{"formula": "unterminated amorphous InGaZnO4", "case": "recoil ejection of Zn from the surface, PKA: Zn with 3 Zn–O bonds to the surface, depth from topmost atom: 1.55 Å, direction: outward normal, cell: 1.16 nm², temperature: 0 K", "xc": "RPBE on r²SCAN geometries", "remark": "not checked against measurements; a learned potential made the glass", "energy to remove a neutral Zn atom to infinity without relaxation [eV]": 5.42}
{"formula": "(110)-oriented molybdenum with 10.7 × 10¹⁴ nitrogen atoms/cm² added to its bare surface", "case": "recoil ejection of N from the surface, PKA: N with 3 N–Mo bonds to the surface, depth from topmost atom: 0.33 Å, direction: outward normal, cell: 0.84 nm², temperature: 0 K", "xc": "RPBE on r²SCAN geometries", "remark": "the same calculation in r2SCAN missed its lab check on differences between elements' cohesive energies", "energy to remove a neutral N atom to infinity without relaxation [eV]": 6.80}
{"formula": "(-111) facet of monoclinic HfO2, bare before replacement of O by 2 Cl at 0.8 nm⁻²", "case": "recoil ejection of Hf from the surface, kick along the outward normal to Hf, 5 Hf-O and 2 Hf-Cl bonds to the surface, 1.77 Å below the highest atom, 1.31 nm² cell at 0 K", "xc": "r2SCAN", "remark": "not checked against measurements", "energy to remove a neutral Hf atom to infinity without relaxation [eV]": 24.65}
{"formula": "Br/Si(100) at a coverage of 8.5 nm⁻² (substrate initially bare with p(2×2) buckled dimers)", "case": "recoil ejection of Br from the surface, PKA: outermost Br with 1 Br–Si bond to the surface, direction: outward normal, cell: 1.18 nm², temperature: 0 K", "xc": "RPBE on r²SCAN geometries", "remark": "the same calculation in r2SCAN missed its lab check on differences between elements' cohesive energies", "energy to remove a neutral Br atom to infinity without relaxation [eV]": 3.14}
{"formula": "rearranged amorphous Al2O3 with OH, then modified by adding 3.6 HCl per nm²", "case": "recoil ejection of AlCl(OH2) from the surface, 1.11 nm² cell, 0 K, initial velocity along the outward normal given to the whole AlCl(OH2) unit, which is anchored by 3 Al-O bonds and whose Al sits 1.47 Å below the top atom", "xc": "r²SCAN+rVV10 on r²SCAN geometries", "remark": "not checked against measurements; a learned potential made the glass", "E_removal (neutral AlCl(OH2) to infinite separation, unrelaxed) [eV]": 12.46}
{"formula": "initially clean TiN(100) with 5.6 H atoms added per nm²", "case": "recoil ejection of TiH from the surface, outward normal recoil direction for the entire TiH unit, held by 4 Ti-N and 1 Ti-H bonds to the surface, Ti 2.19 Å below the uppermost atom, 0.71 nm² slab at 0 K", "xc": "r2SCAN", "remark": "not checked against measurements", "E_removal (neutral TiH to infinite separation, unrelaxed) [eV]": 7.80}
{"formula": "(110)-oriented tungsten with 3.5 × 10¹⁴ chlorine atoms/cm² added to its bare surface", "case": "recoil ejection of WCl from the surface, kick along the outward normal to the group WCl as a whole with ligands that it shared with its neighbours, which has 10 W-W and 2 Cl-W bonds to the surface and whose W lies 1.91 Å below the highest atom, 0.85 nm² cell at 0 K", "xc": "r2SCAN", "remark": "this method missed its lab check on differences between elements' cohesive energies", "E_removal (neutral WCl to infinite separation, unrelaxed) [eV]": 10.87}
{"formula": "(110)-oriented copper with 8.4 × 10¹⁴ bromine atoms/cm² added to its bare surface", "case": "recoil ejection of Br from the surface, bromine at the very top of the slab, attached through 2 Br–Cu bonds, recoiling perpendicularly outward, 0 K, 0.72 nm² cell", "xc": "PBEsol on r²SCAN geometries", "remark": "the same calculation in r2SCAN missed its lab check on differences between elements' cohesive energies", "energy to remove a neutral Br atom to infinity without relaxation [eV]": 3.18}
{"formula": "Si0.5Ge0.5(100)-(2×1), with one H on each dimer atom, then modified (H replaced by Cl: 0.8 per nm²)", "case": "recoil ejection of SiCl from the surface, kick along the outward normal to the group SiCl as a whole, which has 3 Si-Ge bonds to the surface and whose Si lies 1.94 Å below the highest atom, 1.22 nm² cell at 0 K", "xc": "RPBE on r²SCAN geometries", "remark": "not checked against measurements", "E_removal (neutral SiCl to infinite separation, unrelaxed) [eV]": 4.94}
{"formula": "amorphous Si2N2O with 1.7 NH2, 3.4 OH and 3.4 NH per nm²", "case": "recoil ejection of NH from the surface, kick along the outward normal to the group NH as a whole, which has 2 N-Si bonds to the surface and whose N lies 1.94 Å below the highest atom, 1.18 nm² cell at 0 K", "xc": "r2SCAN", "remark": "not checked against measurements; a learned potential made the glass", "E_removal (neutral NH to infinite separation, unrelaxed) [eV]": 7.40}